Simulation summary

Compound	Space group	Functional	Result
PrAg2Ge2	I4/mmm	DFT (r2SCAN)	4p orbital population per Ge atom (occupied states) 3.1; occupied Ge 4p band centre relative to E_F -3.20 eV
SnScAuS₃	Cmcm	DFT (r2SCAN)	3p orbital population per S atom (occupied states) 4.7; S 3p-band center vs. VBM (occupied states) -3.29 eV
Rb₃SiPo₃	C2/m	r2SCAN+rVV10	4p orbital population per Rb atom (occupied states) 6.0; Rb 4p-band center vs. VBM (occupied states) -11.30 eV; 3p orbital population per Si atom (occupied states) 2.5; Si 3p-band center vs. VBM (occupied states) -3.70 eV; 6p orbital population per Po atom (occupied states) 4.8; Po 6p-band center vs. VBM (occupied states) -1.25 eV
PbBOF₃	P2₁/c	r2SCAN+rVV10	6s orbital population per Pb atom (occupied states) 1.9; Pb 6s-band center vs. VBM (occupied states) -4.27 eV; 6p orbital population per Pb atom (occupied states) 0.7; Pb 6p-band center vs. VBM (occupied states) -3.21 eV; 2p orbital population per B atom (occupied states) 0.9; B 2p-band center vs. VBM (occupied states) -5.67 eV
MgInBi	F-43m	r2SCAN+rVV10	5s orbital population per In atom (occupied states) 1.7; occupied In 5s band centre relative to E_F -4.86 eV; 5p orbital population per In atom (occupied states) 1.9; 6s orbital population per Bi atom (occupied states) 1.8; occupied Bi 6s band centre relative to E_F -10.98 eV; 6p orbital population per Bi atom (occupied states) 3.7
C₂₈H₂₂CuN₈O₆	P1̄	r2SCAN+rVV10	2p orbital population per N atom (occupied states) 3.6; N 2p-band center vs. VBM (occupied states) -4.68 eV; 1s orbital population per H atom (occupied states) 0.6; H 1s-band center vs. VBM (occupied states) -6.36 eV
Ac₂Br₅	P2₁/m	r2SCAN+rVV10	6d orbital population per Ac atom (occupied states) 1.6; 5f orbital population per Ac atom (occupied states) 0.4; Ac 5f-band center vs. VBM (occupied states) -4.51 eV; 4p orbital population per Br atom (occupied states) 5.3; Br 4p-band center vs. VBM (occupied states) -4.71 eV
Ga₃Pt₁₂Co	P4/mmm	DFT (r2SCAN)	4p orbital population per Ga atom (occupied states) 2.1; occupied Ga 4p band centre relative to E_F -5.02 eV